B3LYP gives Ti2InC MAX phase (remark: the same as without the splitting, since it is a metal in B3LYP) a highest zone-center phonon frequency with LO-TO splitting of 615 cm-1.

revPBE gives rock-salt AgBr in Fm-3m a highest zone-center phonon frequency with LO-TO splitting of 108 cm-1 and a longitudinal-optical (LO) phonon frequency at the Brillouin zone center of 108 cm-1. Experimentally, it has a zone-centre LO phonon of 17 meV (low temperature).

r2SCAN+rVV10 predicts that HgCl in I4/mmm has a highest zone-center phonon frequency with LO-TO splitting of 275 cm-1.

revPBE predicts that Mn3O4 in I4_1/amd has a highest zone-center phonon frequency with LO-TO splitting of 613 cm-1.

HSE06+D3 predicts that WOCl4 in I4 (remark: D3 may have made this false) has a highest zone-center phonon frequency with LO-TO splitting of 961 cm-1.

r2SCANh predicts that fluorite CdF2 in Fm-3m has a highest zone-center phonon frequency with LO-TO splitting of 394 cm-1 and a longitudinal-optical (LO) phonon frequency at the Brillouin zone center of 394 cm-1. Experimentally, it has a zone-centre LO phonon of 384 cm⁻¹ (fluorite, single crystal, 295 K).

PBE predicts that magnetite (Fe3O4) (remark: the same as without the splitting, since it is a metal in PBE) has a highest zone-center phonon frequency with LO-TO splitting of 599 cm-1.

PBE gives perovskite KCoF3 in Pm-3m a highest zone-center phonon frequency with LO-TO splitting of 460 cm-1.

r2SCANh predicts that TbPO4 in I4_1/amd has a highest zone-center phonon frequency with LO-TO splitting of 1201 cm-1.

PBE+D3 gives Nb2CAs MAX phase (remark: the same as without the splitting, since it is a metal in PBE+D3) a highest zone-center phonon frequency with LO-TO splitting of 628 cm-1.